Task: estimate the RPBE ΔSCF on r2SCAN+rVV10 geometries result for a surface Ir atom (bonded to 9 Ir, and to Cl of the adsorbate; 1.2 Å below the adsorbate-free surface's top heavy atom) beside intact adsorbed SiMe2Cl2 on Ir(111)-(2×2)-O (θ = 1/4, fcc sites) (0.98 nm⁻² coverage) (remark: its lab check passed, but had no case like this; at best metastable, as a reacted form is lower).
Answer: core-level Ir 4f7/2 binding energy (from the Fermi level, calibrated to one measured line) 60.32 eV and core-level Ir 4f7/2 binding-energy shift (relative to the substrate's own line) -0.49 eV